Calculated properties

formula  case  method  remark  result
SnO<sub>2</sub>(110) (rutile, clean surface)  surface Sn atom (bonded to 5 O, and to Cl of the adsorbate; 1.5 Å below the adsorbate-free surface's top heavy atom; one of 2 alike) beside the adsorbed product of the step HfCl4 → HfCl3* + Cl*, coverage 0.78 per nm²  r²SCAN ΔSCF on r²SCAN+rVV10 geometries  its lab check passed, but had no case like this; the product may have lower forms  Sn 3d5/2 chemical shift referenced to the substrate's own Sn 3d5/2 line 0.52 eV; Sn 3d5/2 initial-state shift vs. the substrate line 0.49 eV; final-state relaxation term in BE(Sn 3d5/2) − BE(substrate Sn 3d5/2) 0.03 eV
Mo(110) (clean surface)  Sn atom (in C4H12N2Sn; bonded to 2 N, and to 4 Mo of the surface) of reacted Sn(NMe2)4 (split into C4H12N2Sn (on Mo) and 2 × C2H6N (on Mo)), coverage 0.89 per nm²  r²SCAN ΔSCF on r²SCAN+rVV10 geometries  not checked against measurements; other products may be lower  core-level Sn 3d5/2 binding-energy shift (relative to Sn bonded to 4 N in gaseous Sn(NMe2)4, after adding the adsorbate-free surface's work function) -1.69 eV; initial-state part of the Sn 3d5/2 shift (relative to Sn bonded to 4 N in gaseous Sn(NMe2)4, after adding the adsorbate-free surface's work function) 1.05 eV; final-state (screening) part of the Sn 3d5/2 shift (relative to Sn bonded to 4 N in gaseous Sn(NMe2)4, after adding the adsorbate-free surface's work function) -2.74 eV
Cu(111) (clean surface)  Sn atom (bonded to 3 Cu of the surface) of reacted SnI4 (split into I2Sn (on Cu) and 2 × I (on Cu)), coverage 1.14 per nm²  PBEsol ΔSCF on r²SCAN+rVV10 geometries  not checked against measurements; other products may be lower  Sn 3d5/2 BE shift from Sn with 4 bonded I neighbors in SnI<sub>4</sub> vapor (WF of the adsorbate-free surface added) -3.15 eV